Formula; Case; Theory; Result
AlN; titanium-yttrium pair (Ti(Al)–Y(Al)), charge 0, spin 1/2, about Cs symmetry, nucleus: N with 3 Al at 1.90 to 1.92 Å, 1 Ti at 2.05 Å and 1 Y at 2.90 Å, 2.05 Å from the atom with the most spin; DD-PBE0 on HSE06 geometries; "isotropic hyperfine parameter A_iso of ¹⁴N -2.59 MHz; dipolar hyperfine coupling T of ¹⁴N (A∥ = A_iso + 2T) 1.54 MHz; ¹⁴N nuclear quadrupole coupling constant -0.68 MHz; net spin within the atom's Voronoi cell 0.034 electrons"
h-BN; boron-hydrogen pair (B(N)–H(i)), at the measured lattice, charge 0, spin 1/2, about Cs symmetry, nucleus: N with 3 B at 1.45 Å, 3.26 Å from the atom with the most spin, mean of 2 alike; PBEsol on HSE06 geometries; "isotropic hyperfine parameter A_iso of ¹⁴N 2.00 MHz; dipolar hyperfine coupling T of ¹⁴N (A∥ = A_iso + 2T) 0.86 MHz; ¹⁴N nuclear quadrupole coupling constant 0.17 MHz; net spin within the atom's Voronoi cell 0.016 electrons"
GaN; scandium-nitrogen pair (Sc(Ga)–N(i)), charge +1, spin 1, about Cs symmetry, nucleus: N with 1 N at 1.26 Å, 1 Ga at 1.93 Å and 1 Sc at 2.12 Å, part of the defect and with the most spin; HSE06; "isotropic hyperfine parameter A_iso of ¹⁴N 11.7 MHz; dipolar hyperfine coupling T of ¹⁴N (A∥ = A_iso + 2T) -12.0 MHz; ¹⁴N nuclear quadrupole coupling constant -0.83 MHz; nuclear quadrupole coupling asymmetry η 0.47; net spin within the atom's Voronoi cell 0.859 electrons; atomic s spin population ρ_s (PAW sphere) 0.018 electrons"
beta-Si3N4; aluminum-magnesium pair (Al(Si)–Mg(Si)), charge 0, spin 1/2, about C1 symmetry, nucleus: N with 3 Si at 1.72 to 1.73 Å, 2.74 Å from the atom with the most spin; DD-PBE0 on HSE06 geometries; "isotropic hyperfine parameter A_iso of ¹⁴N 1.42 MHz; dipolar hyperfine coupling T of ¹⁴N (A∥ = A_iso + 2T) 2.24 MHz; ¹⁴N nuclear quadrupole coupling constant -2.17 MHz; net spin within the atom's Voronoi cell 0.037 electrons"